Simulation summary

Crystal; Space group; System; Functional; Remark; Minimum first-shell distance around Ga [Å]; Longest Ga bond length in the first coordination shell [Å]
ScInGaN3; Cm; -; GGA-PBEsol; -; 1.937; 2.025
Ga2AlPAs2; Cm; -; GGA-PBEsol; -; 2.358; 2.453
monoclinic InGaO3; -; -; GGA-PBEsol; -; 1.830; 1.874
YGaAlN3; Cm; -; GGA-PBE; -; 1.944; 2.008
Ga3AlAs4; Cm; -; LDA; -; 2.436; 2.448
Cr3GaB4; Pmmm; +2.4% biaxial strain parallel to (001); GGA-PBEsol; doubtful; 2.216; 2.216
In4AlGa3P6As2; Pm; -; GGA-PBE; -; 2.381; 2.474
CsGaTe2; C2/c; -; GGA-PBEsol; -; 2.610; 2.650
In2Ga5As2Sb5; Cm; -; GGA-PBEsol; -; 2.473; 2.666
Ga6AlN7; C2/m; -; GGA-PBE; -; 2.113; 2.162
ScGa2AlO6; Cm; -; GGA-PBE; -; 1.848; 2.002
In10GaSn; C2; -; GGA-PBE; -; 3.294; 3.380